- CuMgBeAlS4 (space group Pc): DFT (r2SCAN) cohesive energy 4.27 eV per atom
- Hf2Zr5N8 (space group R-3m): DFT (r2SCAN) cohesive energy 7.13 eV per atom, DOS(EF) 0.204 per eV per atom
- La3Th2Ti2N8 (space group I4mm): DFT (r2SCAN) cohesive energy 6.51 eV per atom, DOS(EF) 0.11 per eV per atom
- RaBa23Bi15O60(NO4) (space group R3m): DFT (r2SCAN) cohesive energy 4.48 eV per atom
- hexagonal Al4SiC4: DFT (r2SCAN) cohesive energy 5.69 eV per atom
- SrLaInS4 (space group Pnma): r2SCAN+rVV10 cohesive energy 4.90 eV per atom
- Ti3CN (space group P3_112): DFT (r2SCAN) cohesive energy 6.62 eV per atom, DOS(EF) 0.37 per eV per atom
- ScCu14Al (space group Pmm2): DFT (r2SCAN) cohesive energy 3.96 eV per atom, DOS(EF) 0.296 per eV per atom
- Sc2MoC2Cl (space group P6_3/mmc): DFT (r2SCAN) cohesive energy 5.94 eV per atom, DOS(EF) 0.694 per eV per atom
- Ni9Al4Si12 (space group F-43m): DFT (r2SCAN) cohesive energy 4.93 eV per atom, DOS(EF) 0.218 per eV per atom